Computed values

HISS run on monoclinic Sr2SiO4, Re_Sr defect (17-fold site), 1 of 16 replaced finished: computed largest gap near EF = 3.095 eV, computed energy of the lowest unoccupied state relative to the highest occupied state = 3.095 eV, net spin magnetic moment per cell = 3 Bohr magnetons, largest atomic spin magnetic moment = 1.841 Bohr magnetons
HSE06 hybrid DFT run on Na2CdTiO4 in I-4 finished: computed minimum vertical band gap = 4.868 eV